Hf3TiN (Amm2) by PBEsol (remark: doubtful: it relaxed to a cell whose proportions differ from the given one's by over 8%) → volume 17 Å³/atom
4Hb-TaS2 (P63/mmc), I substituting for S (site 1 of 2), 1 in 24 by r²SCAN+D3(BJ)-ATM → substitution energy 1.1 eV
Cu$_3$Rh (I4/mmm) by WC → density of states within about 0.2 eV of the Fermi level 0.693 states/eV per atom, mean Fermi velocity 2.228 10⁵ m/s
(100)-oriented Sn$_2$ZrHfS$_8$ surface (I$\bar{4}$m2), d$_{slab}$ = 4.2 Å by HSE06 → surface energy 0.3 J/m2
InPd$_2$SrSi (P4/nmm), neutral interstitial Pd, 30-atom supercell by PBEsol → density of states within about 0.4 eV of the Fermi level 0.500 states/eV per atom
Al$_6$Cu$_2$IrRu$_3$ (P4mm), neutral Ru monovacancy (site 1 of 3), 48-atom supercell by r2SCAN → density of states within about 0.4 eV of the Fermi level 0.368 states/eV per atom
Hf$_2$SiGeO$_8$ (I$\bar{4}$m2) by PBEsol → volume 11 Å³/atom
(11$\bar{2}$0)-oriented Lu$_2$O$_2$Se surface (P6$_3$/mmc), d$_{slab}$ = 3.7 Å by HSE06 → ionization potential 6.4 eV